Calculated properties

gaseous In(iPr)3, name: triisopropylindium | ωB97M-V//ωB97X-D3(BJ) | In(5p) character of the attached electron's orbital at the anion's equilibrium geometry: 61 % | In(5s) character of the attached electron's orbital at the anion's equilibrium geometry: 16 % | C(2p) character of the attached electron's orbital at the anion's equilibrium geometry: 11 % | H(1s) character of the attached electron's orbital at the anion's equilibrium geometry: 5 % | fraction of the relaxed anion's excess-electron orbital outside the occupied free-atom shells: 5 % | √⟨r²⟩ of the excess-electron orbital at the anion's equilibrium structure: 2.3 Å